First-principles data

Task: estimate the HSE06 ΔSCF on r²SCAN geometries result for an O atom (neighbours Ga at 1.87 Å (which has 5 O), Zn at 1.95 Å (4 O), In at 2.03 Å (5 O); 2.87 Å from the defect) at interstitial H (charge -1; as H on metal; nearest metals Zn at 1.5 Å, Zn at 1.8 Å, Zn at 1.9 Å, Zn at 2.9 Å and Zn at 3.4 Å) in amorphous phase of In-Ga-Zn-O with 2:1:3 cation stoichiometry (remark: not checked against measurements; a learned potential made the glass; usually not the lowest form at this charge; includes a lasting rearrangement of the glass; without the cell's charged background, about 0.2 eV higher per unit of positive charge).
Answer: ΔBE(O 1s) relative to the O mean in the defect-free film -0.48 eV

Q: What does rev-vdW-DF2 give for a layer of adsorbed acetylacetonate ligands on the Al/Ru-terminated RuAl(110) surface (1.01 nm² cell, acac: acetylacetonate)?
A: The work function at an adsorbate density of 3.9 nm⁻² is 3.57 eV and the average QTAIM (Bader) charge per adsorbate at 3.9 nm⁻² is -1.30 e.

Task: estimate the rev-vdW-DF2 result for an ordered monolayer of the amine C8H19N (R-NH2 → RNH2*, R = octyl) on uncoated rutile-phase GeO2(110) (areal density 4.2 nm⁻², 3-molecule supercell) (remark: this kind of calculation missed its lab check; sensitive to the slab's thickness; such changes were mostly too negative; not every molecule is bonded to the surface).
Answer: ΔWF upon coating (vacuum-level offset, band bending not included) -2.82 eV

Task: estimate the rev-vdW-DF2 result for AlI3/Br-covered γ-TiAl(110) (Al-terminated, 7.3 Br/nm²) (supercell area of 1.37 nm²) (remark: the surface itself rearranges; an adsorbed state may be short-lived; it may split as it lands; the layer has a lower arrangement that the search missed; may include a further rebuilding of the surface).
Answer: nearest surface Al distance from adsorbate I 2.81 Å and maximum Al-I bond length within the adsorbate 2.68 Å